Calculated properties

| formula | symmetry | theory | calculated E_g^dir [eV] |
|---|---|---|---|
| InGa2AlSb4 | P3m1 | TASK | 0.583 |
| ordered Na0.8Li0.2I | Immm | evGW0@r²SCAN | 6.158 |
| Cd3BeSe4 | I-42m | GW (G0W0@r²SCAN) | 2.219 |
| BaSrIn4O8 | P-31m | RS-DDH | 3.633 |